With HSE06+D3(BJ), we obtain for an extra hydrogen atom in an interstitial position near the boundary between SiO2 (amorphous) and MoS2 (monolayer) (host a-SiO2, depth from interface 2: 7.7 Å, bonded neighbors: 1 O at q = +1, 1 Si at q = -1) (remark: one site in one model; one charge is only metastable; this method missed its lab check; includes rebonding) a ΔQ (+1/0) of 10.4 amu^½ Å. Calculations on a missing nitrogen atom next to an aluminum atom occupying a gallium lattice site in wurtzite gallium nitride in P6_3mc, hexagonal (spin magnetic moments of 0 and 1 μB in charge states +3 and +2, respectively) with DD-r2SCAN (remark: one charge is never the lowest (negative U); the pair isn't bound at some charges) yield a ΔQ (+3/+2) of 3.88 amu^½ Å and a largest single-atom relaxation between charge states +3 and +2 of 0.31 Å. With HSE06, we obtain for a missing oxygen atom next to a silicon atom occupying a hafnium lattice site in ordered Hf0.5Zr0.5O2 in Pc, monoclinic (at an O site coordinated by 2 Hf and 2 Zr (mean distance 2.19 Å), magnetic moment 1 μB in charge state +1 and 0 μB in charge state 0, metastable configuration in charge state 0) (remark: one charge is never the lowest (negative U)) a ΔQ (+1/0) of 2.29 amu^½ Å and a largest single-atom relaxation between charge states +1 and 0 of 0.11 Å. With HISS, we obtain for Ge on Si's site next to Hf on Si's site in β-Si3N4 in P63/m (net spin 1 μB at charge -1 and 0 μB at charge -2, in a metastable form at charge -2) (remark: one charge is never the lowest (negative U)) a ΔQ (-1/-2) of 2.23 amu^½ Å and a largest single-atom relaxation between charge states -1 and -2 of 0.23 Å. Calculations on a vacancy of O in θ-Al2O3 in C2/m (on the O site with 3 Al neighbours at a mean 1.79 Å, net spin 0 μB at charge 0 and 1 μB at charge -1) with HSE06 yield a ΔQ (0/-1) of 1.49 amu^½ Å and a largest single-atom relaxation between charge states 0 and -1 of 0.13 Å. Calculations on O_i point defect near the SiO2-on-Si3N4 interface (1.4 Å from interface 2 in a-Si3N4, bonded to 2 Si for q = +2 and to 2 Si for q = -2) with HSE06 (remark: one site in one model; its depth differs with its charge; this method missed its lab check; includes rebonding) yield a ΔQ (0/-2) of 17.0 amu^½ Å. With DD-r2SCAN, we obtain for a copper atom occupying a zinc lattice site in zinc-blende ZnS (spin magnetic moments of 1 and 0 μB in charge states 0 and -1, respectively) a ΔQ (0/-1) of 2.11 amu^½ Å and a largest single-atom relaxation between charge states 0 and -1 of 0.09 Å. Calculations on fluorine in an interstitial position next to a fluorine atom occupying an oxygen lattice site in monoclinic IGZO (InGaZnO4) in P2/m, monoclinic (cation-ordered structure, O site coordinated by 2 Ga + 2 Zn, average distance 1.99 Å, total magnetic moment 2 μB for q = +2 and 1 μB for q = +1, metastable configuration for q = +1) with HISS yield a ΔQ (+2/+1) of 3.25 amu^½ Å and a largest single-atom relaxation between charge states +2 and +1 of 0.19 Å. With HISS, we obtain for fluorine in an interstitial position next to platinum on a lattice site in diamond cubic silicon (M_tot = 1 μ_B at q = 0, M_tot = 0 μ_B at q = -1, metastable state at q = -1) a ΔQ (0/-1) of 1.97 amu^½ Å and a largest single-atom relaxation between charge states 0 and -1 of 0.10 Å. With HISS, we obtain for a missing silicon atom next to a boron atom occupying a silicon lattice site in zinc-blende Si0.5Ge0.5 in F-43m, cubic (chemically ordered alloy, total spin moment of 1 μ_B in the -2 charge state and 0 μ_B in the -3 charge state) (remark: the spin is unsure; the same atoms are lower as another defect; the pair isn't bound at some charges) a ΔQ (-2/-3) of 3.30 amu^½ Å and a largest single-atom relaxation between charge states -2 and -3 of 0.27 Å. Calculations on interstitial-type O defect near the boundary of non-crystalline Al2O3 on non-crystalline In3GaZn2O8 (depth 1.4 Å in a-Al2O3 from interface 2, q = +2: 1 Al and 2 O neighbours, q = -2: 3 Al and 1 In neighbours) with HSE06 (remark: one site in one model; a metastable level; includes a wider rearrangement of the stack; this method missed its lab check; includes rebonding) yield a ΔQ (-1/-2) of 7.4 amu^½ Å. Calculations on Sr on Al's site in wurtzite AlN in P63mc (net spin 3 μB at charge +2 and 2 μB at charge +1, in a metastable form at charge +1) with DD-r2SCAN (remark: the spin is unsure) yield a ΔQ (+2/+1) of 1.90 amu^½ Å and a largest single-atom relaxation between charge states +2 and +1 of 0.16 Å. Calculations on interstitial-type O defect near the boundary of non-crystalline HfO2 on non-crystalline InGaZn4O7 (5.1 Å from interface 2 in the amorphous InGaZn4O7 layer, with 2 Ga and 2 Zn nearest neighbors at charge 0 versus 2 Ga and 2 Zn at charge -2) with HSE06 (remark: one site in one model; the glass itself may hold the carrier; the defect moves or rebonds away from this site; this method missed its lab check; includes rebonding) yield a ΔQ (0/-2) of 12.8 amu^½ Å. With HISS, we obtain for a missing silicon atom next to a zirconium atom occupying a silicon lattice site in quartz (silica) in P3_221, trigonal (spin magnetic moments of 0 and 1 μB in charge states 0 and -1, respectively) a ΔQ (0/-1) of 9.48 amu^½ Å and a largest single-atom relaxation between charge states 0 and -1 of 1.34 Å. Calculations on a missing oxygen atom next to a magnesium atom occupying a hafnium lattice site in monoclinic hafnium oxide in P2_1/c, monoclinic (O site in a shell of 3 Hf, mean radius 2.08 Å, charge states -1 and -2 with net moments of 1 μB and 0 μB respectively, the -2 state being metastable) with DD-r2SCAN yield a ΔQ (-1/-2) of 2.84 amu^½ Å and a largest single-atom relaxation between charge states -1 and -2 of 0.15 Å. Calculations on an antimony atom occupying a zinc lattice site in wurtzite zinc oxide in P6_3mc, hexagonal (spin magnetic moments of 1 and 0 μB in charge states +2 and +1, respectively) with r²SCAN (remark: one charge is never the lowest (negative U)) yield a ΔQ (+2/+1) of 4.10 amu^½ Å and a largest single-atom relaxation between charge states +2 and +1 of 0.25 Å. With HISS, we obtain for a mercury atom occupying a titanium lattice site in rutile (titanium dioxide) (spin magnetic moments of 0 and 1 μB in charge states +2 and +1, respectively) (remark: one charge is never the lowest (negative U); depends on the cell's size) a ΔQ (+2/+1) of 1.66 amu^½ Å and a largest single-atom relaxation between charge states +2 and +1 of 0.13 Å. Calculations on Ga_Si near the interface of the Si3N4-capped polar faces of Al0.25Ga0.75N (2.8 Å into the amorphous Si3N4 from interface 2, the N face, (000-1), of Al0.25Ga0.75N against Si3N4, at a site bonded to 4 N) with HSE06 (remark: one site in one model; a metastable level; involves a charge at which the stack's own anions bond to each other; not converged with the cell's size; this method missed its lab check; includes rebonding) yield a ΔQ (+1/0) of 4.2 amu^½ Å. With HSE06, we obtain for a missing germanium atom in rutile germanium dioxide (spin magnetic moments of 2 and 1 μB in charge states -2 and -3, respectively) a ΔQ (-2/-3) of 2.30 amu^½ Å and a largest single-atom relaxation between charge states -2 and -3 of 0.17 Å. Calculations on a nitrogen atom occupying an oxygen lattice site in rock-salt magnesium oxide (spin magnetic moments of 1 and 0 μB in charge states 0 and -1, respectively) with HSE06 yield a ΔQ (0/-1) of 1.35 amu^½ Å and a largest single-atom relaxation between charge states 0 and -1 of 0.09 Å. Calculations on interstitial Zr in monoclinic ZrO2 in P21/c (net spin 1 μB at charge +3 and 0 μB at charge +2) with HSE06 yield a ΔQ (+3/+2) of 2.09 amu^½ Å and a largest single-atom relaxation between charge states +3 and +2 of 0.14 Å. With HISS, we obtain for a nitrogen atom occupying an oxygen lattice site in hexagonal lanthanum oxide in P-3m1, trigonal (M_tot = 1 μ_B at q = +4, M_tot = 2 μ_B at q = +3, metastable state at q = +4) (remark: may be a broken-symmetry spin state; one charge is never the lowest (negative U)) a ΔQ (+4/+3) of 3.66 amu^½ Å and a largest single-atom relaxation between charge states +4 and +3 of 0.11 Å. Calculations on Sc on Si's site next to interstitial C in 4H-SiC in P63mc (on the quasi-cubic site of Si, net spin 0 μB at charge -1 and 1 μB at charge -2) with r²SCAN yield a ΔQ (-1/-2) of 1.08 amu^½ Å and a largest single-atom relaxation between charge states -1 and -2 of 0.11 Å. With DD-r2SCAN, we obtain for hydrogen in an interstitial position next to silicon on a lattice site in diamond (carbon) (M_tot = 1 μ_B at q = 0, M_tot = 0 μ_B at q = -1, metastable state at q = 0) (remark: the pair isn't bound at some charges) a ΔQ (0/-1) of 0.71 amu^½ Å and a largest single-atom relaxation between charge states 0 and -1 of 0.11 Å.